Calculations on TaW (P4/nmm, #129) with rSCAN yield a density of states within about 0.2 eV of the Fermi level of 0.617 states/eV per atom and a mean Fermi velocity of 6.993 10⁵ m/s.
Calculations on ZrCu<sub>2</sub> (P2<sub>1</sub>/m, #11) (at the lattice parameters of ZrGe<sub>2</sub>) with LAK yield a density of states within about 0.2 eV of the Fermi level of 0.987 states/eV per atom.
Calculations on Sn<sub>3</sub>Ge<sub>5</sub> (P-4m2, #115) (biaxial ε<sub>∥</sub> = -0.75%, (110) plane) with PBEsol yield a density of states within about 0.2 eV of the Fermi level of 0.064 states/eV per atom, an energy relative to the unstrained cell of 0.877 meV/atom and a mean in-plane stress, positive in tension of -0.709 GPa.
With r2SCAN, we obtain for V<sub>2</sub>IrC (R3m, #160) (uniaxially strained by +1% along [11-20]) a density of states within about 0.2 eV of the Fermi level of 0.510 states/eV per atom, a mean Fermi velocity of 3.155 10⁵ m/s, an energy relative to the unstrained cell of 1.601 meV/atom and a uniaxial stress, positive in tension of 4.143 GPa.
Calculations on ZrAgAl<sub>2</sub> (P4/mmm, #123) with HSE06 yield a density of states within about 0.2 eV of the Fermi level of 0.290 states/eV per atom and a mean Fermi velocity of 7.255 10⁵ m/s.
With SG4, we obtain for CdSb<sub>2</sub> (I4<sub>1</sub>22, #98) (biaxial ε<sub>∥</sub> = -0.75%, (110) plane) a density of states within about 0.2 eV of the Fermi level of 0.113 states/eV per atom, an energy relative to the unstrained cell of 1.004 meV/atom and a mean in-plane stress, positive in tension of -0.637 GPa.
Calculations on TaNi<sub>5</sub> (P-62m, #189) (uniaxial strain ∥ [0001]: -4.5%, transverse dimensions constant) with OFR2 yield a density of states within about 0.2 eV of the Fermi level of 0.708 states/eV per atom, an energy relative to the unstrained cell of 32.95 meV/atom and a uniaxial stress, positive in tension of -21.07 GPa.
With LDA, we obtain for Sc4AsSb2Bi (P2/m) (-2.4% biaxial strain in the (001) plane) a density of states within about 0.2 eV of the Fermi level of 0.204 states/eV per atom.
With SCAN, we obtain for Nb<sub>3</sub>Co (Pm-3n, #223) a density of states within about 0.2 eV of the Fermi level of 0.711 states/eV per atom.
With LDA, we obtain for Ge<sub>2</sub>Sn<sub>5</sub>Si (Cmm2, #35) ((001) biaxial strain, ε<sub>∥</sub> = +3%, ε<sub>⊥</sub> = 0) a density of states within about 0.2 eV of the Fermi level of 0.140 states/eV per atom.
With LDA, we obtain for ZnCu<sub>2</sub> (Fd-3m, #227) a density of states within about 0.2 eV of the Fermi level of 0.359 states/eV per atom.
With PBEsol+SOC, we obtain for MgMoNi<sub>2</sub>C (P4/mmm, #123) a density of states within about 0.2 eV of the Fermi level of 0.850 states/eV per atom, a largest spin moment on one atom of 0.591 μB and a largest orbital moment on one atom, in size of 0.037 μB.